Simulation summary

compound, functional, remark, result
C15 ScNi2 (110)/rhombohedral Bi (01-12) interface, r2SCAN+rVV10, -, work of separation per unit area 2.22 J/m^2; d_min (film–substrate) 2.56 Å; Φ(ScNi2) − Φ(Bi) 0.21 eV
α-Ti3SiC2 (0001)/cubic YH2 (111) interface, r2SCAN+rVV10, -, work of separation per unit area 2.44 J/m^2; d_min (film–substrate) 2.78 Å; Φ(Ti3SiC2) − Φ(YH2) 2.19 eV
tetragonal Zr5Te4 (110)/cubic LuS (100) interface, r2SCAN+rVV10, -, work of separation per unit area 1.28 J/m^2; d_min (film–substrate) 2.69 Å; Φ(Zr5Te4) − Φ(LuS) 1.15 eV
orthorhombic Nb3B4 (001)/trigonal La2O3 (0001) interface, r2SCAN+rVV10, this method failed a lab check: work of separation, work of separation per unit area 2.27 J/m^2
monoclinic Ni3Sn4 (20-1)/cubic Li3Sb (111) interface, r2SCAN+rVV10, this method failed a lab check: work of separation, work of separation per unit area 1.07 J/m^2
hexagonal Zr5Al3C (10-10)/cubic AlAs (110) interface, r2SCAN+rVV10, this method failed a lab check: work of separation, work of separation per unit area 1.85 J/m^2
Re (0001)/CoSi (110) interface, r2SCAN+rVV10, -, interface separation energy 4.35 J/m^2; interfacial work of adhesion (bounded above by 2γ of the metal) 4.35 J/m^2; contact angle 69 °; interfacial separation 1.69 Å
F-43m GaSb(100) on I-4 ZnAl2Te4(100), r2SCAN+rVV10, -, work of separation per unit area 1.05 J/m^2; d_min (film–substrate) 2.55 Å; interface dipole potential -0.63 eV